Computed values

1. Au [Fm-3m], slip by 1/2[1-10] on (111): r2SCAN meta-GGA (remark: not checked against measurements) unstable stacking fault energy (also relaxed sideways) 75.3 mJ/m², fraction of the slip at the energy's maximum (also relaxed sideways) 0.28
2. low-density a-InGaZnO$_{4}$ (ρ = 4.75 g/cm³), Zn atom (bonded to 4 O; 2.49 Å from the defect) at interstitial H (charge -1; as a hydroxyl; nearest metals Zn at 2.5 Å, In at 2.7 Å, In at 2.7 Å, Ga at 2.9 Å and Ga at 3.6 Å): LAK on r²SCAN geometries (remark: such values missed their lab check; a learned potential made the glass; it may ionize in a larger cell; metals trap two of the electrons, and in HSE06 such forms are almost never as stable as charge +1) quadrupole coupling C_Q of ⁶⁷Zn 28.5 MHz
3. adsorbate-free Pt(111), O atom (in O3Ru; bonded to Ru) of the adsorbed product of the step RuO4 → RuO3* + O*, coverage 0.94 per nm²: PBEsol ΔSCF on r²SCAN+rVV10 geometries (remark: its lab check passed, but had no case like this; the program warned about the relaxation's electronic state; the product may have lower forms) core-level O 1s binding energy (from the Fermi level, calibrated to one measured line) 529.55 eV
4. tetragonal (P42/nmc) Hf0.5Zr0.5O2 with Sr on 6.25% of the cation sites and compensating vacancies on 3.12% of the O sites, stress-free, one quasi-random Hf15Zr15Sr2O62 cell: DFT (PBEsol) (remark: the same calculation in r2SCAN+rVV10 missed its lab check; the tetragonal cell is distorted, and is tetragonal only on average) energy relative to the polar Pca21 phase -22.4 meV per formula unit
5. Al(N(CH3)2)2(CH3) adsorbed on Al-terminated Al3Ti(110): optB88-vdW//rev-vdW-DF2 (remark: the same calculation in rev-vdW-DF2 missed its lab check) adsorption energy (negative if bound) -2.64 eV, formation energy (against Al(s), CH4(g), NH3(g) and H2(g)) 0.98 eV
6. ZrSi [Cmcm], 0.2 at.% excess Zr: PBEsol + transition-state theory with r²SCAN vibrations (remark: the same calculation in r2SCAN missed its lab check on diffusion in compounds; a lower path may exist) Arrhenius activation energy at 300 °C of the net-transport (not tracer) diffusivity of whole formula units (along a) 4.40 eV, log10 of the net-transport (not tracer) diffusivity of whole formula units in cm²/s at 100 °C (along a) -61.1, log10 of the net-transport (not tracer) diffusivity of whole formula units in cm²/s at 300 °C (along a) -40.4, log10 of the net-transport (not tracer) diffusivity of whole formula units in cm²/s at 400 °C (along a) -34.6
7. adsorbate-free Ru(0001), Cl atom (in ClGa; bonded to Ga) of reacted GaCl3 (split into ClGa (on Ru) and 2 × Cl (on Ru)), coverage 0.99 per nm²: RPBE ΔSCF on r²SCAN+rVV10 geometries (remark: its lab check passed, but had no case like this; other products may be lower; a charge-transfer final state, so the main line may lie higher) core-level Cl 2p3/2 binding energy (from the Fermi level, calibrated to one measured line) 198.36 eV
8. RuCl₄* on Al-terminated RuAl(100): detailed balance with unit sticking on RPBE//rev-vdW-DF2 (remark: the same calculation in rev-vdW-DF2 missed its lab check on binding energies) log10 of the desorption rate constant in s⁻¹ (200 °C) -39.6, log10 of the desorption rate constant in s⁻¹ (300 °C) -29.6, log10 of the desorption rate constant in s⁻¹ (400 °C) -22.6
9. CCHCHC* on Si-terminated NbSi$_{2}$(10-12): optB88-vdW//rev-vdW-DF2 (remark: the same calculation in rev-vdW-DF2 missed its lab check) formation energy (against CH4(g) and H2(g)) 4.21 eV
10. gaseous GeO(OH), name: hydroxooxogermanium: ωB97M-V without VV10//ωB97X-D3(BJ) dipole moment 1.73 D
11. (0001) face of beta-Si$_{3}$N$_{4}$ carrying 6.0 NH$_{2}$ sites and 6.0 NH sites per nm², band of the symmetric N-H stretch of hydrogen-bonded NH2 bonded to two Si (one mode per cell) at the reacting site after the step N-MoCl4* + NH3 → N-MoCl3(NH2)* + HCl (earlier: MoCl5 binds at N-H and loses Cl as HCl; one surface proton had also moved), 1.5 nm² cell: r²SCAN+rVV10 (remark: such values missed their lab check in r2SCAN+rVV10; the product may have lower forms) harmonic wavenumber 2971 cm-1, harmonic wavenumber with D in place of H 2168 cm-1
12. diamond-cubic Ge [Fd-3m], O on Ge's site, in its lowest form at each charge: DD-r²SCAN relaxation volume (charge -1, Fermi level at the valence band top) -10.7 Å³, relaxation volume (charge -1, Fermi level at the conduction band bottom) -18.5 Å³, slope of the formation energy with tensile biaxial strain in the (001) plane (charge -1, Fermi level at the valence band top, minimum over orientations) -3 meV/%, slope of the formation energy with tensile biaxial strain in the (001) plane (charge -1, Fermi level at the valence band top, maximum over orientations) 199 meV/%, slope of the formation energy with tensile strain under uniaxial stress along [110] (charge -1, Fermi level at the valence band top, minimum over orientations) -1 meV/%, slope of the formation energy with tensile strain under uniaxial stress along [110] (charge -1, Fermi level at the valence band top, maximum over orientations) 136 meV/%